Computed values

1. cubic Sc4N3H [Pm-3m]: DFT (r2SCAN) computed band gap 0.0 eV